First-principles data

CSi7 (P-4m2), +3% uniaxial strain along [110] / GFN1-xTB (tight binding) / D(E) averaged from about 0.2 eV below to about 0.2 eV above EF: 0.031 states/eV per atom / energy relative to the unstrained structure: 5.520 meV per atom / uniaxial stress σ (positive in tension): 3.231 GPa
Mg₃Pt₂In₂ (R3̄m) / LDA / D(E) averaged from about 0.2 eV below to about 0.2 eV above EF: 0.294 states/eV per atom